Computed values

DFT (r2SCAN) predicts that hexagonal CaPt2Si (P6_222, No. 180) has a Ca 3d PDOS at EF (states/eV/Ca atom) of 0.20, a Pt 5d PDOS at EF (states/eV/Pt atom) of 0.28 and a Si 3p PDOS at EF (states/eV/Si atom) of 0.36.